Computed values

1. ZrCu2 (P6/mmm): r²SCAN net spin moment 0.00 Bohr magnetons per atom
2. ScIr2Al (Fm-3m, No. 225): r²SCAN net spin moment 0.00 Bohr magnetons per atom
3. NaReO4 (P-43m, No. 215): GGA-PBE net spin moment 0.00 Bohr magnetons per atom
4. LiSrLaFeO6 (Cm): r2SCAN+U net spin moment 0.20 Bohr magnetons per atom
5. monoclinic LiVO3 (C2/c, No. 15): r²SCAN net spin moment 0.00 Bohr magnetons per atom
6. beta-TaON (P21/c): HSE06 net spin moment 0.00 Bohr magnetons per atom
7. NaRhAs (P213, No. 198): r²SCAN net spin moment 0.00 Bohr magnetons per atom
8. FeB (Cmcm): r²SCAN net spin moment 0.96 Bohr magnetons per atom [expt.: FeB (Pnma): saturation moment per atom 0.56 μB (extrapolated to 0 K)]
9. KTi2H7 (Amm2): r²SCAN net spin moment 0.00 Bohr magnetons per atom
10. Be4Si2O7F2 (Imm2, No. 44): GGA-PBE net spin moment 0.00 Bohr magnetons per atom
11. Cs2CuO2 (Imma): r²SCAN net spin moment 0.00 Bohr magnetons per atom
12. ScMnGe (P4/nmm): r²SCAN net spin moment 0.00 Bohr magnetons per atom
13. CsNa2TaS4 (I-42m, No. 121): r²SCAN net spin moment 0.00 Bohr magnetons per atom
14. PaO2Cl (P-3m1, No. 164): r2SCAN+rVV10 net spin moment 0.00 Bohr magnetons per atom
15. C15b Laves phase CaMgNi4: GGA-PBEsol net spin moment 0.00 Bohr magnetons per atom
16. CaLu2Ag2S5 (R3m, No. 160): r²SCAN net spin moment 0.00 Bohr magnetons per atom